Computed values

orthorhombic CrNbS$_{4}$ (space group No. 65), +2% uniaxial strain along [001] / DFT (PBEsol) / distance from chromium to the furthest atom in its first coordination sphere 2.353 Å / mean lateral strain ε$_{lat}$ -0.502 %
triclinic VAsO$_{5}$ (space group No. 2), +3% biaxial strain in the (001) plane, other dimensions held / MACE-MPA-0+D3(BJ) (machine-learned potential) (remark: doubtful: it relaxed to a cell whose proportions differ from the given one's by over 8%) / strain energy per atom 11.21 meV atom⁻¹ / mean biaxial stress (tension positive) 3.620 GPa
Li2VMo2O8 (space group P1) / PBE+U / E$_{f}$ -2.24 eV/atom
MnZrO3 (space group R3c) / HSE06 hybrid DFT / theoretical E$_{g}$ 4.61 eV